{"formula": "Nb2Te3", "sg": "P2_1/m, no. 11", "xc": "MS0", "DOS near EF (about ±0.2 eV) [states/eV per atom]": 0.453}
{"formula": "Ba2Ti13O22", "sg": "Cmce", "case": "F substituting for O (site 5 of 7), 1 in 44", "xc": "BEEF-vdW", "calculated energy of the lowest unoccupied state relative to the highest occupied state [eV]": 0.000}
{"formula": "Cu6Zn5Al (010) surface", "sg": "Cmmm, no. 65", "case": "film thickness 6.3 Å", "xc": "SOGGA", "remark": "doubtful: it includes the strain energy of another functional's geometry", "surface energy per unit area [J m-2]": 1.55}
{"formula": "Sc2Ir3Rh3B4", "sg": "P2/m, no. 10", "case": "gold on the rhodium site (site 1 of 3), substitution level 1/6", "xc": "DFT (PBEsol)", "energy of substitution [eV]": 1.67}
{"formula": "Ba3AlSn2O9", "sg": "P-3m1", "case": "neutral Al interstitial, 30-atom cell", "xc": "MGGAC", "DOS near EF (about ±0.4 eV) [states/eV per atom]": 0.050}
{"formula": "Mo2V3Co", "sg": "R-3m, no. 166", "xc": "LDA (VWN)", "DOS near EF (about ±0.4 eV) [states/eV per atom]": 1.336}
{"formula": "MgAuCu2", "sg": "I4/mmm, no. 139", "case": "palladium on the gold site, 20% Pd substitution", "xc": "r2SCAN meta-GGA", "lattice parameter along the a axis [angstrom]": 3.827, "lattice constant c [angstrom]": 7.769, "mean dopant-site bond length (CN = 12) [angstrom]": 2.696, "volume change per atom [%]": -0.952}
{"formula": "NaCaLaF6", "sg": "P3, no. 143", "case": "neutral vacant fluorine site (next to 2 Ca, 8 F, 1 La and 1 Na), relative to the pure elements, supercell of 27 atoms", "xc": "HSE06 hybrid DFT", "formation energy [eV]": 6.67}
{"formula": "La9AlSn2", "sg": "P4/mmm, no. 123", "case": "bismuth on the tin site, substitution level 1/4", "xc": "HSE06 hybrid DFT", "DOS near EF (about ±0.4 eV) [states/eV per atom]": 1.004}
{"formula": "Ta11Nb", "sg": "Cmmm, no. 65", "xc": "DFT (PBEsol)", "lowest zone-centre optic mode frequency (negative when imaginary) [cm-1]": 81.89}
{"formula": "NiAuSn8Sb10", "sg": "Cmmm, no. 65", "xc": "PET-OMat-S (machine-learned potential)", "bulk elastic modulus [GPa]": 51}
{"formula": "Hf2Pt3Pd3", "sg": "P6_3/mmc, no. 194", "xc": "r2SCAN meta-GGA", "lattice parameter along the a axis [angstrom]": 5.637, "lattice constant c [angstrom]": 9.238}
{"formula": "Au7Ag3Sn2", "sg": "P2/m, no. 10", "case": "bismuth on the tin site, substitution level 1/4", "xc": "DFT (PBEsol)", "DOS near EF (about ±0.4 eV) [states/eV per atom]": 0.361}
{"formula": "Ti3Ta4VC4", "sg": "P3m1, no. 156", "case": "hafnium on the titanium site (site 1 of 3), substitution level 1/12", "xc": "PET-OMAD-S (machine-learned potential)", "energy of substitution [eV]": 0.22}
{"formula": "ZrPdAs", "sg": "P6_3/mmc, no. 194", "case": "neutral vacant zirconium site (site 2 of 2), relative to the pure elements, supercell of 36 atoms", "xc": "r2SCAN meta-GGA", "remark": "doubtful", "formation energy [eV]": 2.66}
{"formula": "Y2Au3Al4Sn", "sg": "C222, no. 21", "xc": "BEEF-vdW", "DOS near EF (about ±0.4 eV) [states/eV per atom]": 0.321}